{"formula": "N on O's site near the interface of Al2O3 on Al0.25Ga0.75N(0001)", "case": "0.7 Å into the amorphous Al2O3 from interface 1, the Ga face, (0001), of Al0.25Ga0.75N against Al2O3, at a site bonded to 2 Al + 1 Ga", "xc": "HSE", "remark": "one site in one model; this method missed its lab check", "A_iso(14N) of the atom with the highest spin population, q = +2 [MHz]": 28.8}
{"formula": "near-interface Si dangling bond (3 × N back bonds) with SH added, Si3N4 on polar GaN faces", "case": "1.0 Å into amorphous Si3N4 from interface 2 (N face, (000-1), of GaN)", "xc": "HSE", "remark": "one site in one model; this method missed its lab check", "A_iso(14N) of the atom with the highest spin population, q = +1 [MHz]": 28.4}
{"formula": "an O vacancy with added N near the interface of amorphous Al2O3 on bixbyite In2O3(001)", "case": "2.4 Å into the bixbyite In2O3 from interface 1", "xc": "HSE", "remark": "one site in one model; the defect moves or rebonds away from this site; this method missed its lab check", "A_iso(14N) of the atom with the highest spin population, q = +4 [MHz]": 37.0}
{"formula": "near-interfacial V_O defect with one N atom added, a-HfO2 on a-Al2O3", "case": "0.1 Å into the a-Al2O3 from interface 1", "xc": "HSE", "remark": "one site in one model; this method missed its lab check", "A_iso(14N) of the atom with the highest spin population, q = 0 [MHz]": 21.0}
{"formula": "N interstitial near the amorphous HfO2/amorphous InGaZn4O7 interface", "case": "0.6 Å into the amorphous HfO2 from interface 2, bonded to 3 O at charge +5, bonded to 1 Hf + 1 In + 1 O + 1 Zn at charge -1", "xc": "HSE", "remark": "one site in one model; this method missed its lab check", "A_iso(14N) of the atom with the highest spin population, q = +1 [MHz]": 16.2}
{"formula": "Al vacancy near the pseudomorphic Al0.5Ga0.5N/GaN(0001) interface", "case": "Al0.5Ga0.5N side of interface 2, which is the N-polar (000-1) face of GaN, 3.5 Å in, 4 N nearest neighbours", "xc": "HSE", "remark": "one site in one model; this method missed its lab check", "A_iso(14N) of the atom with the highest spin population, q = -1 [MHz]": 17.2}
{"formula": "defect complex of N_O and H near the interface of amorphous SiO2 on amorphous InGaZnO4", "case": "3.0 Å into the a-InGaZnO4 from interface 1", "xc": "HSE", "remark": "one site in one model; the passivant doesn't stay bonded at the defect; this method missed its lab check", "A_iso(14N) of the atom with the highest spin population, q = +5 [MHz]": 50.3}
{"formula": "Ga vacancy with added H near the interface of pseudomorphic Al0.25Ga0.75N on GaN(0001)", "case": "4.2 Å into the Al0.25Ga0.75N from interface 1, the Ga face, (0001), of GaN against Al0.25Ga0.75N", "xc": "HSE", "remark": "one site in one model; this method missed its lab check", "A_iso(14N) of the atom with the highest spin population, q = 0 [MHz]": 16.0}
{"formula": "V_Ga(H)_3 defect near the interface of an Al2O3 overlayer on GaN(0001)", "case": "3.4 Å deep in GaN, interface 1, Ga-face (0001) GaN/Al2O3", "xc": "HSE", "remark": "one site in one model; this method missed its lab check", "A_iso(14N) of the atom with the highest spin population, q = +1 [MHz]": 29.4}
{"formula": "defect complex of N_O and H near the interface of amorphous Al2O3 on amorphous In3GaZn2O8", "case": "0.1 Å into the a-In3GaZn2O8 from interface 1", "xc": "HSE", "remark": "one site in one model; the passivant doesn't stay bonded at the defect; its depth differs with its charge; this method missed its lab check", "A_iso(14N) of the atom with the highest spin population, q = +5 [MHz]": 17.3}
{"formula": "defect complex of N_O and H near the interface of amorphous Al2O3 on amorphous InGaZnO4", "case": "0.6 Å into the a-InGaZnO4 from interface 2", "xc": "HSE", "remark": "one site in one model; the passivant doesn't stay bonded at the defect; this method missed its lab check", "A_iso(14N) of the atom with the highest spin population, q = +3 [MHz]": 38.0}
{"formula": "a Ga vacancy near the interface of SiO2 on the polar faces of Al0.25Ga0.75N", "case": "1.2 Å into the Al0.25Ga0.75N from interface 2, the N face, (000-1), of Al0.25Ga0.75N against SiO2, at a site bonded to 4 N", "xc": "HSE", "remark": "one site in one model; this method missed its lab check", "A_iso(14N) of the atom with the highest spin population, q = 0 [MHz]": 24.0}